crystal & symmetry & system & functional & remark & result \\
\hline
trigonal AlIn2N2Sb & P3m1 & - & DFT-r2SCAN & - & near-Fermi-level density of states (DOS, window half-width ≈ 0.2 eV) 0.189 states/eV per atom \\
monoclinic ZrCu & Cm & -3% isotropic strain within the (010) plane & revPBE & - & near-Fermi-level density of states (DOS, window half-width ≈ 0.2 eV) 1.023 states/eV per atom \\
orthorhombic NbSiCSn & Pmm2 & - & rev-vdW-DF2 & - & near-Fermi-level density of states (DOS, window half-width ≈ 0.2 eV) 0.627 states/eV per atom; mean Fermi velocity ⟨vF⟩ 3.254 10⁵ m/s \\
tetragonal Ni2FeMn & I-4m2 & - & DFT-PBE & not the ground state & near-Fermi-level density of states (DOS, window half-width ≈ 0.2 eV) 0.926 states/eV per atom; mean Fermi velocity ⟨vF⟩ 2.442 10⁵ m/s; spin polarisation of the electronic states near the Fermi level -15.75 %; maximum site-projected spin moment 2.951 μB \\
orthorhombic WTa2C3 & Immm & - & DFT-PBE & - & near-Fermi-level density of states (DOS, window half-width ≈ 0.2 eV) 0.363 states/eV per atom \\
tetragonal CoMnLi2P2 & P-4m2 & - & r2SCAN+rVV10 & - & near-Fermi-level density of states (DOS, window half-width ≈ 0.2 eV) 0.484 states/eV per atom; modulus of rigidity (Hill average) 54.20 GPa; modulus of elasticity (Hill average) 134.3 GPa; single-crystal elastic constant C11 191.1 GPa; single-crystal elastic constant C12 52.38 GPa; single-crystal elastic constant C13 45.02 GPa \\
hexagonal HgCdSbF & P-6m2 & - & revTPSS & - & near-Fermi-level density of states (DOS, window half-width ≈ 0.2 eV) 0.176 states/eV per atom; mean Fermi velocity ⟨vF⟩ 6.119 10⁵ m/s \\
hexagonal CoTi & P-6m2 & - & LDA (VWN) & - & near-Fermi-level density of states (DOS, window half-width ≈ 0.2 eV) 1.348 states/eV per atom; mean Fermi velocity ⟨vF⟩ 2.236 10⁵ m/s \\
hcp Au & P6_3/mmc & - & DFT-PBEsol & - & near-Fermi-level density of states (DOS, window half-width ≈ 0.2 eV) 0.303 states/eV per atom; mean Fermi velocity ⟨vF⟩ 12.68 10⁵ m/s \\
orthorhombic GaB3N2As2 & Amm2 & constrained to the GaB3N2P2 lattice & WC & - & near-Fermi-level density of states (DOS, window half-width ≈ 0.2 eV) 0.077 states/eV per atom \\
tetragonal ZnAuLa2 & P4/mmm & +0.8% isotropic strain within the (001) plane & DFT-r2SCAN & - & near-Fermi-level density of states (DOS, window half-width ≈ 0.2 eV) 0.806 states/eV per atom \\
trigonal AgAu3Pd & P3m1 & - & DFT-PBE & - & near-Fermi-level density of states (DOS, window half-width ≈ 0.2 eV) 0.334 states/eV per atom \\
rhombohedral MoTi2ZrN4 & R3m & +3.6% isotropic strain within the (10-10) plane & DFT (LDA) & - & near-Fermi-level density of states (DOS, window half-width ≈ 0.2 eV) 0.469 states/eV per atom \\
trigonal NiPtFe & P3m1 & -0.5% isotropic strain within the (0001) plane & DFT-PBEsol & - & near-Fermi-level density of states (DOS, window half-width ≈ 0.2 eV) 0.867 states/eV per atom; mean Fermi velocity ⟨vF⟩ 4.051 10⁵ m/s; spin polarisation of the electronic states near the Fermi level -57.88 %; maximum site-projected spin moment 2.830 μB \\
orthorhombic NbZrHfN3 & Imm2 & - & DFT-PBEsol & - & near-Fermi-level density of states (DOS, window half-width ≈ 0.2 eV) 0.317 states/eV per atom \\
Cr3S4 & - & freestanding sheet & DFT (LDA) & - & near-Fermi-level density of states (DOS, window half-width ≈ 0.2 eV) 0.519 states/eV per atom; spin polarisation of the electronic states near the Fermi level 47.38 %; maximum site-projected spin moment 3.308 μB \\
rhombohedral AlFeLa2O6 & R-3 & ε_[0001] = -3%, uniaxial & DFT-PBEsol & - & near-Fermi-level density of states (DOS, window half-width ≈ 0.2 eV) 0.499 states/eV per atom; spin polarisation of the electronic states near the Fermi level -100 %; maximum site-projected spin moment 0.878 μB; strain energy Es 9.168 meV/atom; uniaxial tensile stress (negative in compression) -8.906 GPa \\
rhombohedral VTa4C5 & R-3m & +2% isotropic strain within the (0001) plane & DFT-PBE & - & near-Fermi-level density of states (DOS, window half-width ≈ 0.2 eV) 0.398 states/eV per atom; strain energy Es 14.92 meV/atom; average in-plane stress (tensile positive) 10.79 GPa \\
hexagonal MgNi4Ge & P-6m2 & at 15 GPa & DFT-PBE & - & near-Fermi-level density of states (DOS, window half-width ≈ 0.2 eV) 0.574 states/eV per atom \\
orthorhombic InMn3Ti3Sb & Amm2 & +2.4% isotropic strain within the (001) plane & DFT-PBEsol & doubtful & near-Fermi-level density of states (DOS, window half-width ≈ 0.2 eV) 0.852 states/eV per atom; spin polarisation of the electronic states near the Fermi level -11.92 %; maximum site-projected spin moment 2.577 μB; strain energy Es 10.66 meV/atom; average in-plane stress (tensile positive) 4.708 GPa \\
orthorhombic NiFe5 & Cmmm & ε_[100] = -0.5%, uniaxial & DFT-PBEsol & - & near-Fermi-level density of states (DOS, window half-width ≈ 0.2 eV) 1.038 states/eV per atom; spin polarisation of the electronic states near the Fermi level 14.24 %; maximum site-projected spin moment 2.343 μB; strain energy Es 0.083 meV/atom; uniaxial tensile stress (negative in compression) -0.640 GPa \\
tetragonal PdPtGe & I-4m2 & constrained to the PtNiGe lattice & DFT (LDA) & - & near-Fermi-level density of states (DOS, window half-width ≈ 0.2 eV) 0.237 states/eV per atom; mean Fermi velocity ⟨vF⟩ 11.16 10⁵ m/s \\
cubic HfSi & Fm-3m & - & DFT-PBEsol & - & near-Fermi-level density of states (DOS, window half-width ≈ 0.2 eV) 0.270 states/eV per atom; mean Fermi velocity ⟨vF⟩ 4.430 10⁵ m/s \\
Pt4GeSi3 & Pm & - & DFT-r2SCAN & - & near-Fermi-level density of states (DOS, window half-width ≈ 0.2 eV) 0.215 states/eV per atom \\